First-principles data

When a surface Zr atom (bonded to 6 O, and to F of the adsorbate; 1.6 Å below the adsorbate-free surface's top heavy atom) beside intact adsorbed CHF3 on surface-hydroxylated m-ZrO2(-111) (4.5 OH_br/nm²) (coverage 0.75 per nm²) is calculated with PBEsol ΔSCF on r²SCAN+rVV10 geometries (remark: its lab check passed, but had no case like this; less sure for a transition metal in a compound), the core-level Zr 3d5/2 binding-energy shift (relative to the substrate's own line) is -0.15 eV.